DFT results

We ran B2GP-PLYP-D3(BJ)//ωB97X-D3(BJ) on the gas-phase dissociative electron attachment e⁻ + Ru(MeCp)2 → Ru(MeCp)⁻ + MeCp (remark: not checked against measurements; a ground state's spin is unsure) and found that its 0 K thermochemical limit for the reaction is 5.80 eV.
We ran r²SCAN on a Si dangling bond (backed by three Si) near the interface of HfO2/SiO2 on Si(001) (model 2) (0.6 Å into the Si from interface 1, the upper (001) face of Si against SiO2, total charge 0, reaction: Si• + H2 → Si-H + H) (remark: one path at one site in one model; the same calculation in HSE06 missed its lab check) and found that its Ea,fwd is 1.17 eV.
We ran r²SCAN on an O atom (bonded to 1 In, 1 Ga and 2 Zn; 3.05 Å from the defect) at an O vacancy holding two H (charge +2; as one H on metal and a hydroxyl; the missing O was bonded to 3 In; nearest metals In at 2.0 Å, In at 2.1 Å, In at 2.3 Å, Zn at 3.1 Å and In at 3.2 Å) in amorphous InGaZnO4 (remark: not checked against measurements; a learned potential made the glass; without the cell's charged background, about 0.2 eV higher per unit of positive charge; with the core hole its sign may differ) and found that its initial-state ΔBE(O 1s) vs. the O mean in the defect-free film is 0.33 eV and its initial-state contribution to the O 1s binding energy shift, referenced to the same atom with no defect present is -0.05 eV.
We ran ωB97M-V//ωB97X-D3(BJ) on the gas-phase dissociation NiCl2(NMe3) → NiCl(NMe3) + Cl (remark: not checked against measurements; an electronic state is unsure) and found that its BDE(0 K) is 3.37 eV.
When Cl in place of one Mo atom in the top plane of the Mo(100) surface (Cl relaxes off the site) is calculated with rev-vdW-DF2 (remark: this method missed its lab check on pure metals; run without spin, though it may be magnetic; metastable, as the impurity lies lower away from the site), the E_sub (Cl from HCl(g) − ½H2(g), Mo to Mo(s)) is -1.16 eV and the energy change on moving the impurity to this site from an equivalent site 4.6 Å below the surface is -5.10 eV.
When an orthorhombic (Pca2_1) Hf0.5Zr0.5O2(111) ferroelectric capacitor with Ru(0001) electrodes at zero bias (6 cation planes thick, ordered alloy, hcp Ru strained to fit the film, abrupt single-domain model, polarization counted from cubic fluorite, with 1/4 O added for each outermost cation at its top interface, polarized away from the top interface) is calculated with PBEsol on r2SCAN+rVV10 geometries (remark: not checked against measurements), the out-of-plane electric field in the film (negative when opposite to the polarization) is 0.7 MV/cm.
When the aqueous reaction SiH2F(GeH3) + H2O → SiH2F(OH) + GeH4 (undissociated molecules at 1 mol/L in pure water, no explicit solvent) is calculated with ωB97M-V/SMD//B3LYP-D4 (remark: checked against only a few measurements), the ΔG_rxn at 25 °C is -104.3 kJ/mol and the electronic energy change of the reaction is -89.4 kJ/mol.
When a 2-atom Ni cluster on monolayer 1T-HfS2 (lowest flat-lying form) is calculated with r2SCAN+rVV10, the smallest Ni-Ni separation within the cluster is 2.35 angstrom, the minimum distance to surface S atoms is 2.11 angstrom, the Bader net charge on the supported cluster (positive = electron-deficient) is 0.43 e, the Σm_Hirshfeld over the cluster atoms (spin only) is 0.0 μ_B and the cluster–support adhesion energy, E_adh (gas-phase cluster fixed in the adsorbed geometry as reference, positive for binding) is 5.72 eV.
When the gas-phase reaction AsCl2(SH) → AsCl2 + SH is calculated with ωB97M-V//PBE0-D3(BJ) (remark: not checked against measurements), the enthalpy of bond dissociation at 298 K is 240.9 kJ/mol, the reaction Gibbs energy, ΔrG, at T = 298 K and p = 1 bar is 199 kJ/mol, the reaction Gibbs energy, ΔrG, at T = 500 K and p = 1 bar is 170 kJ/mol and the reaction Gibbs energy, ΔrG, at T = 700 K and p = 1 bar is 141 kJ/mol.
When the removal of one surface atom as H2O(g) on initially bare monoclinic ZrO2(-111), after adsorbing 1.5 HF per nm² (1.33 nm² cell) is calculated with RPBE//r2SCAN+rVV10 (remark: not checked against measurements; an upper bound), the lowest-energy removal cost among the sites examined, any ligands taken off the surface is 1.21 eV.
When Si3Ge (P-4m2) doped with bismuth to 2.5×10²⁰ cm⁻³ (2.08% of the germanium sites) (ordered alloy, periodic array of neutral dopants, at the undoped r2SCAN lattice, no spin-orbit coupling) is calculated with r²SCAN (remark: not checked against measurements), the n/ND is 1.
When the CO⁺ + Ni(CO)2(OH2) + 2e⁻ fragmentation channel of gas-phase Ni(CO)3(OH2) under electron impact is calculated with PBE0-D3(BJ)//ωB97X-D3(BJ) (remark: not checked against measurements), the 0 K thermochemical limit for the reaction is 15.12 eV.
When gaseous Li(allyl) (name: (allyl)lithium) is calculated with ωB97M-V//ωB97X-D3(BJ), the C 2p contribution to the orbital from which the electron is removed in vertical ionisation is 96 % and the root-mean-square (RMS) radius of the orbital from which the electron is removed in vertical ionization is 1.8 angstrom.
When H2Se adsorbed on the α-cristobalite SiO2 (101) surface (4.9 single silanols nm⁻²) (coverage 0.61 per nm², intact) is calculated with rev-vdW-DF2//r2SCAN+rVV10 (remark: the same calculation in r2SCAN+rVV10 missed its lab check), the E_slab+ads − E_slab − E_ads,free is -0.36 eV.
When the band of the umbrella of SiH3 bonded to Si (mixed with the umbrella of SiH3 bonded to Ge; one mode per cell) at the reacting site after the step Si2H6(g) → SiH3* + SiH3* (at neighbouring atoms of two dimers in one row (bare Si and bare Ge)) on otherwise H-covered Si(001)-2×1 (2.4 nm² cell) is calculated with r2SCAN+rVV10 (remark: the product may have lower forms), the harmonic wavenumber is 868 cm⁻¹ and the harmonic frequency ω of the deuterated analog (D for H) is 643 cm⁻¹.
When the reaction O-[C3H9Si]* + MoCl5 → O-MoCl4* + [C3H9Si]Cl at a full inhibitor layer of (dimethylamino)trimethylsilane (bound by SiMe3(NMe2) + H* → SiC3H9* + C2H7N; 2.5 per nm²) on a-HfO2 with an OH site density of 6.7 sites/nm² (1.19 nm² cell, gas at 10 Pa) is calculated with transition-state theory on r2SCAN+rVV10 (remark: not checked against measurements; an unconfirmed saddle; one patch of a glass that a learned potential made; other bonds change too; with estimated vibrations), the log10 of the pre-exponential factor for the reaction from the adsorbed state in s⁻¹ at 400 °C is 10.7 and the lg(k/s⁻¹) for the reaction starting from the adsorbed state, 400 °C is 0.0.